Computed values

## CuPt-ordered Ga2AsP, P vacancy (V_P)
r²SCAN with HSE06 band edges results
remark: further charges may be stable
unpaired-spin count for q = +1: 0.00
unpaired-spin count for q = 0: 1
unpaired-spin count for q = -1: 0.00
unpaired-spin count for q = -3: 0.00